Task: estimate the PBEsol result for CoCuAl2 [Pmc21].
Answer: density of states within about 0.2 eV of the Fermi level 0.434 states/eV per atom, shear modulus (Hill average) 59.06 GPa, Young's modulus (Hill average) 156.0 GPa, Poisson's ratio (Hill average) 0.321, longitudinal speed of sound in a polycrystal 6.134 km/s and transverse speed of sound in a polycrystal 3.151 km/s